Calculated properties

We ran r2SCAN+rVV10 on Pmmn Cu3Al(100) on P42/mnm ZnSb2O6(101) and found that its minimum interfacial distance is 1.74 Å and its interface dipole Δ is -1.06 eV.
We ran r2SCAN+rVV10 on the P4₂/mnm IrO₂(110)/Fm3̄m BaO(100) interface and found that its minimum interfacial distance is 1.96 Å and its interface dipole Δ is 3.53 eV.
We ran r2SCAN+rVV10 on the Im3̄m Nb(110)/P2₁/c Pb₂O₃(100) interface and found that its minimum interfacial distance is 1.99 Å and its interface dipole Δ is 0.0937 eV.
When the Fm3̄m Al(111)/Cm B₄C(010) interface, lattice match 2 is calculated with r2SCAN+rVV10, the minimum interfacial distance is 2.02 Å and the interface dipole Δ is -0.0572 eV.
We ran r2SCAN+rVV10 on the Fm3̄m Ag(111)/Pbcm CaNb₂O₄(010) interface and found that its minimum interfacial distance is 3.20 Å and its interface dipole Δ is 2.22 eV.
When Pbam Y4C5(010) on Fdd2 TiP2S6(110) is calculated with r2SCAN+rVV10, the minimum interfacial distance is 1.70 Å and the interface dipole Δ is -2.06 eV.
We ran r2SCAN+rVV10 on the Pnma Ir₂Si(010)/Fm3̄m CsF(110) interface and found that its minimum interfacial distance is 1.66 Å and its interface dipole Δ is 2.21 eV.
We ran r2SCAN+rVV10 on the P4/mbm V₃B₂(100)/Fm3̄m SrO(100) interface and found that its minimum interfacial distance is 1.84 Å and its interface dipole Δ is 2.83 eV.
When Im-3m Na(110) on P42/mnm MgF2(110) is calculated with r2SCAN+rVV10, the minimum interfacial distance is 2.43 Å and the interface dipole Δ is -0.386 eV.
We ran r2SCAN+rVV10 on Pnma NiGe(011) on Pmc21 AlInN2(110) [wurtzite (10-10)] and found that its minimum interfacial distance is 1.91 Å and its interface dipole Δ is 0.936 eV.
We ran r2SCAN+rVV10 on the P6₃/mmc TaS₂(0001)/Cmcm BaPdS₂(110) interface, lattice match 2 and found that its minimum interfacial distance is 3.25 Å and its interface dipole Δ is 2.42 eV.
When the P4₂/mnm IrO₂(101)/P4̄m2 AlInAs₂(100) [zincblende (110)] interface is calculated with r2SCAN+rVV10, the minimum interfacial distance is 1.77 Å and the interface dipole Δ is 0.434 eV.
We ran r2SCAN+rVV10 on the Fm3̄m TaN(100)/P4/nmm BaHfN₂(001) interface and found that its minimum interfacial distance is 2.87 Å and its interface dipole Δ is 1.34 eV.
When the Pm3̄m Ni₃Si(100)/I4̄2m Cu₂ZnGeS₄(001) interface is calculated with r2SCAN+rVV10, the minimum interfacial distance is 2.13 Å and the interface dipole Δ is 0.422 eV.
We ran r2SCAN+rVV10 on P213 RhSi(110) on Pnma LaLuO3(100) and found that its minimum interfacial distance is 1.66 Å and its interface dipole Δ is 2.27 eV.
We ran r2SCAN+rVV10 on the P6₃/mmc Nb₂GaC(0001)/F4̄3m InSb(111)A interface and found that its minimum interfacial distance is 2.88 Å.
We ran r2SCAN+rVV10 on the Im3̄m W(110)/P2₁2₁2 As₂SO₆(001) interface, lattice match 2 and found that its minimum interfacial distance is 2.11 Å and its interface dipole Δ is -0.127 eV.
When the P4/mmm TiAlN₂(001) [rock salt (100)]/F4̄3m CdS(100) interface is calculated with r2SCAN+rVV10, the minimum interfacial distance is 2.59 Å and the interface dipole Δ is -2.22 eV.
We ran r2SCAN+rVV10 on the R3̄c LaCuO₃(101̄4)/P4̄m2 AlInP₂(112) [zincblende (110)] interface and found that its minimum interfacial distance is 1.61 Å and its interface dipole Δ is 0.755 eV.
When the Pm3̄m BaNbO₃(111)/Pnma Tl₂BeF₄(100) interface is calculated with r2SCAN+rVV10, the minimum interfacial distance is 2.08 Å and the interface dipole Δ is 0.688 eV.
We ran r2SCAN+rVV10 on the Fm3̄m Al(110)/Fd3̄m ZnAl₂O₄(110) interface and found that its minimum interfacial distance is 1.73 Å and its interface dipole Δ is -0.656 eV.
We ran r2SCAN+rVV10 on the Fm3̄m Pt(100)/Pnnm OsP₂(101) interface and found that its minimum interfacial distance is 2.26 Å and its interface dipole Δ is 0.735 eV.
We ran r2SCAN+rVV10 on the P6₃/mcm Zr₅Si₃(101̄0)/R3m MoS₂(0001) interface and found that its minimum interfacial distance is 2.53 Å and its interface dipole Δ is -1.20 eV.
We ran r2SCAN+rVV10 on the P6₃/mmc Ti₂AlN(0001)/Cmce KO(110) interface, lattice match 2 and found that its minimum interfacial distance is 1.87 Å and its interface dipole Δ is 2.79 eV.
We ran r2SCAN+rVV10 on the Fd3̄m ZrW₂(111)/R3̄ La₄Ti₃O₁₂(0001) interface and found that its minimum interfacial distance is 2.07 Å and its interface dipole Δ is 2.77 eV.
We ran r2SCAN+rVV10 on the P6₃/mmc Ti(101̄0)/P4/nmm BaZrN₂(001) interface and found that its minimum interfacial distance is 1.95 Å and its interface dipole Δ is 3.10 eV.
We ran r2SCAN+rVV10 on the Pm3̄m ScPt(111)/Fm3̄m ThO₂(111) interface and found that its minimum interfacial distance is 2.03 Å and its interface dipole Δ is 1.43 eV.
When the Fm3̄m CoSi₂(110)/Fd3̄m La₂Zr₂O₇(110) interface is calculated with r2SCAN+rVV10, the minimum interfacial distance is 1.69 Å and the interface dipole Δ is 1.87 eV.
When the Im3̄m Na(110)/Cmcm BaPdS₂(010) interface is calculated with r2SCAN+rVV10, the minimum interfacial distance is 2.69 Å and the interface dipole Δ is -0.195 eV.
We ran r2SCAN+rVV10 on the Pm3̄n Nb₃Ge(100)/I4̄ ZnGa₂S₄(100) interface and found that its minimum interfacial distance is 2.46 Å and its interface dipole Δ is -2.30 eV.
When the P6₃/mmc Tb(0001)/P6₃mc AlN(0001)A interface is calculated with r2SCAN+rVV10, the minimum interfacial distance is 2.27 Å and the interface dipole Δ is 0.283 eV.
We ran r2SCAN+rVV10 on the Cmcm YSi(010)/P6₃/mmc BN(0001) interface and found that its minimum interfacial distance is 2.92 Å and its interface dipole Δ is 0.745 eV.